Simulation summary

Ca6S5 (C2/m) by PBEsol => Voigt–Reuss–Hill shear modulus 35.60 GPa, Hill-averaged Young's modulus 86.95 GPa, ν_H 0.221, longitudinal wave velocity of the polycrystalline aggregate 6.302 km s⁻¹, transverse elastic wave velocity in the polycrystal 3.771 km s⁻¹, Debye temperature from elastic constants 429.7 K
GaAuTe₂ (I4̄2d, #122) by PBEsol => Voigt–Reuss–Hill shear modulus 20.55 GPa, Hill-averaged Young's modulus 54.82 GPa, C11 72.89 GPa, C12 47.01 GPa, C13 46.20 GPa, C33 69.59 GPa